Cl solute at the Σ13 (320)/[001] symmetrical tilt grain boundary of fcc Cu, on a Cu site at a distance of 0.7 Å from the grain boundary plane, 1 solute atom per 0.69 nm² of boundary by r²SCAN (remark: this method missed its lab check) → ΔE$_{seg}$ (bulk Cu substitutional reference, negative = exothermic segregation) -0.71 eV